Simulation summary

hexagonal LuRhBi intermetallic (space group #189) / r²SCAN / volume 21.4 Å³ per atom
tetragonal potassium barium titanium sulfide K₂BaTiS₄ (space group #121) / r²SCAN+rVV10 / volume 27.2 Å³ per atom
rhombohedral nickel beryllium antimonide Ni₃Be₂Sb₂ (space group #166) / r²SCAN / volume 14.8 Å³ per atom
orthorhombic tungsten molybdenum oxide W₂MoO₉ (space group #35) / r²SCAN / volume 15.3 Å³ per atom
trigonal WGa₃Zn₂Lu₃O₁₄ (space group #150) / r²SCAN / volume 11.9 Å³ per atom
RbFeTe2O8 (space group C2/m) / r²SCAN+U / volume 16.8 Å³ per atom
triclinic Si₂BrF₇ (space group #1) / rev-vdW-DF2 / volume 18.8 Å³ per atom
monoclinic VTaYLuO₈ (space group #5) / r²SCAN / volume 11.8 Å³ per atom
ScTcSn4 (space group I4/mcm) / r²SCAN / volume 22.2 Å³ per atom
orthorhombic Ni₃As₅Te (space group #31) / r²SCAN / volume 17.3 Å³ per atom
MnPtO3 (space group R-3) / r²SCAN / volume 11.3 Å³ per atom
TlPdCl3 (space group Cmcm) / HSE / volume 25.1 Å³ per atom